DFT results

r²SCAN + T-matrix and Boltzmann transport predicts that Ti on the Al site in B3 AlP ([defect] = 1×10²⁰ cm⁻³, q = +1, ignoring scattering from mobile carriers) (remark: this method missed its lab check on dopants that give free carriers) has a phonon thermal conductivity at room temperature with the defect's mass mismatch but unchanged force constants of 84.2 W/m-K.
HSE06-D3(BJ)//r²SCAN+rVV10 gives the etch step HCl(g) → Cl (on 2 Zr) + H (on 1 O) (HCl splitting its H-Cl bond, starting over Zr and O) on bare monoclinic ZrO2(001) (1.07 nm² cell) (remark: not checked against measurements; other bonds change too; the surface is metastable, as it has a lower form) an energy of the same dissociation (from the separated reactants to its lowest product found, which may be bonded otherwise than in the equation) of -2.87 eV.